Simulation summary

- La₃Th₄Pt₃ [P6₃mc]: DFT-r2SCAN formation energy -0.8 eV/atom
- Yb₂B₃ [Cmcm], no spin: DFT-r2SCAN formation energy -0.4 eV/atom
- BaCrI₄ [I4/mcm]: DFT-PBE formation energy -1.0 eV/atom
- YMn₃B₂ [P6/mmm]: DFT-PBE formation energy -0.3 eV/atom
- Ruddlesden-Popper K₃Zn₂F₇: DFT-PBE formation energy -2.6 eV/atom
- Ac3Bi2Sb [P4/nmm]: DFT-r2SCAN formation energy -1.4 eV/atom
- Y2Cu5Be12 [Cm]: DFT-PBE formation energy -0.2 eV/atom
- perovskite KNiF₃: r2SCAN+U formation energy -2.7 eV/atom
- CsNaCo4As4 [I4mm]: DFT-r2SCAN formation energy -0.3 eV/atom
- Eu3Au2 [R-3]: DFT-r2SCAN formation energy -0.7 eV/atom
- C15 TaCo₂ [Fd3̄m], no spin: DFT-PBE formation energy -0.2 eV/atom
- NbS₂Cl₂ [C2/m]: HSE06+D3 formation energy -1.2 eV/atom